Computed values

2Ha-tantalum diselenide, Te(Ta) center, 1 out of 8 | rMS-RPBEl (remark: doubtful: the cells may differ in a second way, such as a distortion that only some of them made, so their differences needn't come from the stated change) | near-Fermi-level density of states (DOS, window half-width ≈ 0.4 eV): 0.538 states/eV per atom
LaRh2NiB (P2/m) | HSE06 | near-Fermi-level density of states (DOS, window half-width ≈ 0.4 eV): 0.147 states/eV per atom
Rh2PtIn (P4/mmm), neutral Rh-on-In antisite, 32-atom cell | GGA-PBEsol | near-Fermi-level density of states (DOS, window half-width ≈ 0.4 eV): 0.977 states/eV per atom
CaRh3O4 (Pm-3n), neutral Rh vacancy, 32-atom cell | r²SCAN (remark: doubtful: the average over energy may be far from the value at the Fermi level itself, and can even change the other way) | near-Fermi-level density of states (DOS, window half-width ≈ 0.4 eV): 0.746 states/eV per atom
YbCuSb (P63/mmc) | GGA-PBEsol (remark: doubtful) | near-Fermi-level density of states (DOS, window half-width ≈ 0.4 eV): 3.941 states/eV per atom
Pd3Cu3Sn2 (Pmm2), neutral Pd vacancy (site 2 of 2), 32-atom cell | HSE06 | near-Fermi-level density of states (DOS, window half-width ≈ 0.4 eV): 0.279 states/eV per atom
triclinic Sn7Pd4Sr3 (No. 2) | r²SCAN | near-Fermi-level density of states (DOS, window half-width ≈ 0.4 eV): 0.419 states/eV per atom
cubic Co7Nb (No. 225), Ti(Nb) center, 1 out of 4 | GGA-PBEsol | near-Fermi-level density of states (DOS, window half-width ≈ 0.4 eV): 1.229 states/eV per atom | DOS spin polarization near EF: -37.07 % | M_tot per cell: 32.99 μB | highest spin moment of any atom: 1.670 μB
tetragonal SnIn2AgAu2 (No. 115), In(Ag)⁰ center, 24 atoms/cell | GGA-PBEsol (remark: doubtful) | near-Fermi-level density of states (DOS, window half-width ≈ 0.4 eV): 0.328 states/eV per atom
trigonal Ga2Cu2ScMg (No. 164), Ag(Cu) center, 1 out of 12 | r²SCAN | near-Fermi-level density of states (DOS, window half-width ≈ 0.4 eV): 0.399 states/eV per atom
monoclinic NiRhScSi3 (No. 12) | r²SCAN | near-Fermi-level density of states (DOS, window half-width ≈ 0.4 eV): 0.350 states/eV per atom
monoclinic Ag6Ca5Sr (No. 10), V(Ca)⁰ center (site 1 of 3), 24 atoms/cell | r²SCAN+rVV10 | near-Fermi-level density of states (DOS, window half-width ≈ 0.4 eV): 0.590 states/eV per atom
SnGeTe3 (P-31m) | r²SCAN+rVV10 | near-Fermi-level density of states (DOS, window half-width ≈ 0.4 eV): 0.320 states/eV per atom
Ti3Ru2Au (P4/mmm), neutral Ti-on-Au antisite, 24-atom cell | mTASK | near-Fermi-level density of states (DOS, window half-width ≈ 0.4 eV): 0.646 states/eV per atom
monoclinic InBiSb2Ga2Te9 (No. 8) | SOGGA (remark: doubtful: the average over energy may be far from the value at the Fermi level itself, and can even change the other way) | near-Fermi-level density of states (DOS, window half-width ≈ 0.4 eV): 0.373 states/eV per atom
VPt3 (Pm-3m), Al substituting for Pt, 1 in 24 | r²SCAN | near-Fermi-level density of states (DOS, window half-width ≈ 0.4 eV): 0.790 states/eV per atom | DOS spin polarization near EF: 66.68 % | M_tot per cell: 12.57 μB | highest spin moment of any atom: 1.873 μB
cubic ZrHf3N (No. 221), O(N) center, 1 out of 8 | GGA-PBEsol | near-Fermi-level density of states (DOS, window half-width ≈ 0.4 eV): 0.785 states/eV per atom
orthorhombic Ru5La2Si4 (No. 69), Au(Ru) center (site 2 of 3), doped with 5% gold | HSE12s | near-Fermi-level density of states (DOS, window half-width ≈ 0.4 eV): 0.240 states/eV per atom
tetragonal In2Ti6N (No. 123), Sn(Ti) center (14-fold site), doped with 16.7% tin | BLYP | near-Fermi-level density of states (DOS, window half-width ≈ 0.4 eV): 1.207 states/eV per atom
trigonal Al3NiRhIr (No. 156) | mBEEF | near-Fermi-level density of states (DOS, window half-width ≈ 0.4 eV): 0.489 states/eV per atom
rhombohedral YLaSbTe (No. 160) | r²SCAN-L | near-Fermi-level density of states (DOS, window half-width ≈ 0.4 eV): 0.473 states/eV per atom
Sn3Se4, Ga(Sn) center (site 1 of 2) in a sheet, 1 out of 12 | HSE06 (remark: doubtful: the cells may differ in a second way, such as a distortion that only some of them made, so their differences needn't come from the stated change) | near-Fermi-level density of states (DOS, window half-width ≈ 0.4 eV): 0.162 states/eV per atom
tetragonal Cu5AgP (No. 123), V(Cu)⁰ center (12-fold site), 28 atoms/cell | HSE06 | near-Fermi-level density of states (DOS, window half-width ≈ 0.4 eV): 0.266 states/eV per atom
tetragonal Ni4La2GeP3 (No. 99), V(La)⁰ center (next to 4 Ge, 4 La, 8 Ni and 6 P), 30 atoms/cell | r²SCAN | near-Fermi-level density of states (DOS, window half-width ≈ 0.4 eV): 0.598 states/eV per atom